DFT results

Formula	Functional	Minimum adatom–Cu distance in the ground-state adsorption geometry [angstrom]	had at the global-minimum site (zero at the clean surface's outermost atom) [angstrom]	q_Bader at the most stable adsorption site [e]	abs(ms) of the adatom from Hirshfeld partitioning, lowest-energy adsorption site [Bohr magnetons]
palladium adatom on copper (100)	r2SCAN+rVV10	2.47	1.68	-0.28	0.00